{"formula": "Re2SSe3", "sg": "P-1", "case": "sheet, 3 layers", "xc": "HSE06+D3", "cleaving energy [J m⁻²]": 0.34}
{"formula": "SrPbZn2O2S2", "sg": "P3m1", "case": "sheet, 1 layer", "xc": "r2SCAN+rVV10", "cleaving energy [J m⁻²]": 2.02}
{"formula": "Hf3TiS5Se3", "sg": "Cm, monoclinic", "case": "sheet, 2 layers", "xc": "PET-MAD-S 1.6+D3(BJ) (machine-learned potential)", "cleaving energy [J m⁻²]": 0.38}
{"formula": "4Hb-TaS2", "case": "sheet, 1 layer", "xc": "r2SCAN+D3(BJ)", "cleaving energy [J m⁻²]": 0.55}
{"formula": "GeBiTe3", "sg": "P-31m", "case": "sheet, 1 layer", "xc": "r2SCAN+D3(BJ)", "cleaving energy [J m⁻²]": 0.28}
{"formula": "Hf2Zr2S7Se", "sg": "Cm", "case": "sheet, 1 layer", "xc": "PET-OMAD-S+D3(BJ) (machine-learned potential)", "cleaving energy [J m⁻²]": 0.67}
{"formula": "ZrSn2S6", "sg": "P-31m", "case": "sheet, 3 layers", "xc": "DFT-LDA", "cleaving energy [J m⁻²]": 0.22}
{"formula": "ZrSn2Se6", "sg": "R-3, rhombohedral", "case": "sheet, 3 layers", "xc": "HSE06+D3", "cleaving energy [J m⁻²]": 0.22}
{"formula": "NaCN4H3O", "sg": "Pmma, orthorhombic", "case": "sheet, 2 layers", "xc": "r2SCAN+D3(BJ)", "cleaving energy [J m⁻²]": 0.96}
{"formula": "SrI2", "sg": "R-3m, rhombohedral", "case": "sheet, 2 layers", "xc": "MACE-MPA-0+D3(BJ) (machine-learned potential)", "cleaving energy [J m⁻²]": 0.17}
{"formula": "NiCO5", "sg": "P1", "case": "sheet, 2 layers", "xc": "rVV10", "cleaving energy [J m⁻²]": 0.33}
{"formula": "InSiTe3", "sg": "P-31m, trigonal", "case": "sheet, 2 layers", "xc": "r2SCAN+D3(BJ)", "cleaving energy [J m⁻²]": 0.29}
{"formula": "NbWMoSe6", "sg": "Cm", "case": "sheet, 2 layers", "xc": "rVV10", "cleaving energy [J m⁻²]": 0.52}
{"formula": "MoSSe", "sg": "Pmma, orthorhombic", "case": "sheet, 1 layer", "xc": "PET-OMat-S+D3(BJ) (machine-learned potential)", "cleaving energy [J m⁻²]": 0.53}
{"formula": "Ta3Te2", "sg": "I4/mmm", "case": "sheet, 2 layers", "xc": "r2SCAN+D3(BJ)", "cleaving energy [J m⁻²]": 0.67}
{"formula": "TlCdFBr2", "sg": "P21/m", "case": "sheet, 2 layers", "xc": "r2SCAN+rVV10", "cleaving energy [J m⁻²]": 0.21}
{"formula": "InGaSTe", "sg": "P-3m1", "case": "sheet, 1 layer", "xc": "MACE-MPA-0+D3(BJ) (machine-learned potential)", "cleaving energy [J m⁻²]": 0.35}
{"formula": "PdSnS4", "sg": "P2/m, monoclinic", "case": "sheet, 1 layer", "xc": "HSE06+D3", "cleaving energy [J m⁻²]": 0.26}
{"formula": "CaS2O6", "sg": "R3", "case": "sheet, 2 layers", "xc": "r2SCAN+D3(BJ)", "cleaving energy [J m⁻²]": 0.15}
{"formula": "Mo3VSe7Te", "sg": "Cm", "case": "sheet, 1 layer", "xc": "rVV10", "cleaving energy [J m⁻²]": 0.50}
{"formula": "Hf3SnSe8", "sg": "P2/m, monoclinic", "case": "sheet, 1 layer", "xc": "rVV10", "cleaving energy [J m⁻²]": 0.38}
{"formula": "VP2S6", "sg": "R3, rhombohedral", "case": "sheet, 1 layer", "xc": "rVV10", "cleaving energy [J m⁻²]": 0.35}
{"formula": "Bi2Sb4Se4Te5", "sg": "Cm, monoclinic", "case": "sheet, 2 layers", "xc": "r2SCAN+D3(BJ)", "cleaving energy [J m⁻²]": 0.32}
{"formula": "SnS2", "sg": "R-3m, rhombohedral", "case": "sheet, 2 layers", "xc": "r2SCAN+D3(BJ)", "cleaving energy [J m⁻²]": 0.30}